formula; space group; case; functional; remark; VBM depth below vacuum [eV]
RbCd₄As₃; R-3m, no. 166; (11-20) face, 8.9 Å film; DFT-PBE; -; 3.92
BiSbTe₃; R3m, no. 160; free-standing 2D crystal, 1 layer; PBE+D3(BJ); -; 5.09
SnHfO₄; Cmmm, no. 65; (100) face, 6.8 Å film; DFT-PBEsol; -; 7.73
ScIn2N3; Cmc21; (100) surface, 10.7 Å film; DFT-r2SCAN; -; 5.60
ordered Zr₀.₅Ti₀.₅O₂; Pmn2₁, no. 31; (100) face, 7.9 Å film; DFT-PBE; -; 7.33
RbInTe₂; I4/mcm, no. 140; (101) face, 5.6 Å film; DFT-PBEsol; -; 4.42
ordered In₀.₅Ga₀.₅Sb; Pmn2₁, no. 31; (100) face, 8.8 Å film; DFT (LDA); -; 4.97
ordered GaTe₀.₅Se₀.₅; -; free-standing 2D crystal; HSE06@PBE; doubtful; 5.77